Calculations on FeRh₄ZnSn₂ [#123] with GGA-PBEsol (remark: not the ground state) yield a bulk modulus of 198 GPa.

With PET-OMAD-S (machine-learned potential), we obtain for Ca₂LuWO₆ [#12] a bulk modulus of 142 GPa.

With r²SCAN, we obtain for V2W4C3N3 [P3m1] a bulk modulus of 368 GPa.

Calculations on SnBrI [Pnma] with vdW-DF2 yield a bulk modulus of 10 GPa.